Computed values

Compound & System & Method & Remark & Energy of the transition state relative to the gas-phase reactant [eV] \\
\hline
MoO$_{2}$F$_{2}$* → MoOF$_{2}$* + O* on Mo(110) precovered with 23.2 B/nm² & surface cell area 1.12 nm² & r2SCAN+rVV10//rev-vdW-DF2 & the same calculation in rev-vdW-DF2 missed its lab check on clean surfaces' barriers & -1.23 \\